First-principles data

Compound	Method	Hole barrier from the film into the substrate [eV]	Electron barrier from the substrate into the film [eV]
C2/c CaGa4O7 (100) on P-4m2 AlInAs2 (001) [zincblende (100)]	r2SCAN+rVV10 with HSE06 band edges	-2.14	0.946
Cmc21 SrBi2Ta2O9 (100) on Fm-3m CaO (100)	r2SCAN+rVV10 with HSE06 band edges	-0.150	-1.73
I-42d CuBS2(101) on I-42d CuInSe2(101), fit 2	r2SCAN+rVV10 with HSE06 band edges	-0.0956	1.90
P63/mmc BaAgSb(0001) on F-43m GaAs(111)B	r2SCAN+rVV10 with HSE06 band edges	0.0467	-0.904
F-43m SiC (110) on F-43m TiNiSn (110)	r2SCAN+rVV10 with HSE06 band edges	-0.645	0.983
F-43m CdTe(110) on P42/mnm SnO2(100), fit 4	r2SCAN+rVV10 with HSE06 band edges	2.53	0.966
P-3m1 CaMg2As2 (0001) on P63/mmc Na3P (0001)	r2SCAN+rVV10 with HSE06 band edges	0.694	1.38
Cmcm SnSe(010) on Pm-3m BaSnO3(100), fit 2	r2SCAN+rVV10 with HSE06 band edges	2.68	0.586